According to r2SCAN with semicore states, an O atom (bonded to 1 In and 2 Ga at 1.83 to 2.17 Å) in underdense amorphous InGaZnO4 of density 5.24 g/cm³ (defect-free, quenched sample 3) (remark: such values missed their lab check; a learned potential made the glass; the sign means little, as η is near 1) has a quadrupole coupling C_Q of ¹⁷O of 4.99 MHz.